Compound; Symmetry; System; Functional; Remark; Formation energy E_f [eV]
ordered PtS1.5Te0.5; P3m1; V_Pt⁰ defect (next to 3 S and 3 Te), vs. pure elements, 24 atoms/cell; vdW-DF-C09; doubtful: it includes the strain energy of another functional's geometry; 1.99
Mg2CdZnO4 (magnesium cadmium zinc oxide); Cm; Mg_Cd⁰ defect, vs. pure elements, 32 atoms/cell; RPBE; doubtful: it includes the strain energy of another functional's geometry; -3.70
Y2O3; R-3c; neutral Li interstitial, 30-atom cell, Y-rich; DFT-LDA; -; 1.86
GeSb2Te4; -; V_Te⁰ defect (next to 3 Ge and 3 Sb) in a sheet, vs. pure elements, 28 atoms/cell; r²SCAN; doubtful: it includes the strain energy of another functional's geometry; 1.65